DFT results

1. TaMo3S7Se (space group P3m1, #156), neutral selenium vacancy, calculated in a cell of 48 atoms: SCAN+rVV10 density of states N(E) averaged over approximately E_F ± 0.4 eV 0.223 states/eV per atom
2. PtAu (space group P4/nmm, #129), neutral platinum vacancy, calculated in a cell of 36 atoms: PBEsol density of states N(E) averaged over approximately E_F ± 0.4 eV 0.852 states/eV per atom
3. Co2PtTe4 (space group Fd-3m, #227), neutral platinum-on-cobalt antisite defect, calculated in a cell of 28 atoms: OFR2 density of states N(E) averaged over approximately E_F ± 0.4 eV 0.397 states/eV per atom
4. TiPt2Cu (space group I4/mmm, #139), tantalum on the titanium site, 12.5% Ta doping: r2SCAN density of states N(E) averaged over approximately E_F ± 0.4 eV 0.382 states/eV per atom
5. MgNi2 (space group Fd-3m, #227), cobalt on the nickel site, 1 in every 16 substituted: HSE06 density of states N(E) averaged over approximately E_F ± 0.4 eV 0.266 states/eV per atom, near-E_F spin polarization 2.51 %, maximum local spin moment 1.844 Bohr magnetons
6. Y3Au2Al (space group P4/mmm, #123), neutral aluminum-on-gold antisite defect, calculated in a cell of 24 atoms: r2SCAN density of states N(E) averaged over approximately E_F ± 0.4 eV 0.537 states/eV per atom
7. Zr2PdNi3Al2 (space group P3m1), neutral Zr vacancy (next to 6 Al, 7 Ni and 1 Pd), 32-atom cell: optB88-vdW density of states N(E) averaged over approximately E_F ± 0.4 eV 0.639 states/eV per atom
8. γ′-TaCo3, calcium on the tantalum site, 1 in every 8 substituted: PBEsol density of states N(E) averaged over approximately E_F ± 0.4 eV 1.243 states/eV per atom
9. MoP (space group Pnma): PBEsol density of states N(E) averaged over approximately E_F ± 0.4 eV 0.567 states/eV per atom, G_H 125.5 GPa, Young's modulus (Voigt–Reuss–Hill average) 316.8 GPa, ν_VRH 0.262, polycrystalline longitudinal sound velocity 7.233 km s⁻¹, transverse sound velocity v_t of the polycrystalline aggregate 4.106 km s⁻¹
10. CaNbSi2O7 (space group C2, #5), neutral interstitial fluorine atom, calculated in a cell of 33 atoms: r2SCAN+D3(BJ)-ATM density of states N(E) averaged over approximately E_F ± 0.4 eV 0.480 states/eV per atom
11. Ti6NbMoC4 (space group R3m): WC density of states N(E) averaged over approximately E_F ± 0.4 eV 0.746 states/eV per atom
12. Zr6NO (space group R-3, #148), neutral nitrogen vacancy, calculated in a cell of 32 atoms: r2SCAN+rVV10 density of states N(E) averaged over approximately E_F ± 0.4 eV 0.625 states/eV per atom
13. Fe6BSi2 (space group P31m, #157), neutral iron-on-silicon antisite defect, calculated in a cell of 27 atoms: HSE12 density of states N(E) averaged over approximately E_F ± 0.4 eV 0.224 states/eV per atom, near-E_F spin polarization -42.09 %, net spin magnetisation per cell 48.32 Bohr magnetons, maximum local spin moment 3.110 Bohr magnetons
14. PdSn4 (space group C2/m, #12): rev-vdW-DF2 density of states N(E) averaged over approximately E_F ± 0.4 eV 0.444 states/eV per atom
15. Sc8SnGe3Se4 (space group R-3m, #166): r2SCAN-L density of states N(E) averaged over approximately E_F ± 0.4 eV 0.277 states/eV per atom
16. Cr3C2 (space group Cmcm), Si substituting for C (6-fold site), 1 in 12: optB88-vdW density of states N(E) averaged over approximately E_F ± 0.4 eV 0.832 states/eV per atom
17. MgHf2In3 (space group P4/mmm, #123): WC density of states N(E) averaged over approximately E_F ± 0.4 eV 0.549 states/eV per atom
18. CaCu2O3 (space group Pmmn, #59), strontium on the calcium site, 1 in every 8 substituted: HSE06 (remark: doubtful: it relaxed to a cell whose proportions differ from the given one's by over 8%) density of states N(E) averaged over approximately E_F ± 0.4 eV 0.128 states/eV per atom
19. Cu4Al3 (space group R-3, #148), zinc on the copper site (next to 7 Al and 7 Cu), 6.25% Zn doping: HSE06 density of states N(E) averaged over approximately E_F ± 0.4 eV 0.182 states/eV per atom
20. Sr2Zn4GaSn3 (space group P-4m2, #115): PBEsol density of states N(E) averaged over approximately E_F ± 0.4 eV 0.256 states/eV per atom
21. La8PtAs3Te4 (space group R-3m, #166): TM density of states N(E) averaged over approximately E_F ± 0.4 eV 0.605 states/eV per atom
22. VNiGe (space group Pnma, #62): GAM density of states N(E) averaged over approximately E_F ± 0.4 eV 0.803 states/eV per atom
23. LaCoC2 (space group Amm2, #38), ruthenium on the cobalt site, 1 in every 8 substituted: HSE06 density of states N(E) averaged over approximately E_F ± 0.4 eV 0.179 states/eV per atom
24. Sc2IrInO8 (space group Cmmm): PBEsol density of states N(E) averaged over approximately E_F ± 0.4 eV 0.437 states/eV per atom
25. SrPd3P (space group C2/m, #12): LDA density of states N(E) averaged over approximately E_F ± 0.4 eV 0.423 states/eV per atom
26. Ni5Cu3In4 (space group P3m1, #156): HSE06 density of states N(E) averaged over approximately E_F ± 0.4 eV 0.362 states/eV per atom
27. B2 RuAl (space group Pm-3m), Nb substituting for Ru, 1 in 16: rev-vdW-DF2 density of states N(E) averaged over approximately E_F ± 0.4 eV 0.612 states/eV per atom
28. AuSb (space group Pnma), (001) surface, 11.2 Å film: MS-PBEl density of states N(E) averaged over approximately E_F ± 0.4 eV 0.466 states/eV per atom
29. Rh8Al7Sb (space group I4/mmm, #139), near configuration: HSEsol density of states N(E) averaged over approximately E_F ± 0.4 eV 0.246 states/eV per atom
30. La2Au3Ag (space group Fmmm, #69), cadmium on the gold site (site 1 of 2), 1 in every 18 substituted: r2SCAN density of states N(E) averaged over approximately E_F ± 0.4 eV 0.711 states/eV per atom
31. Ni2Ge (space group P6_3/mmc, #194), zirconium on the nickel site (14-fold site), 1 in every 24 substituted: PBEsol density of states N(E) averaged over approximately E_F ± 0.4 eV 0.574 states/eV per atom
32. Ge5Te6 (space group C2/m, #12), neutral interstitial hydrogen atom, calculated in a cell of 33 atoms: rVV10 density of states N(E) averaged over approximately E_F ± 0.4 eV 0.435 states/eV per atom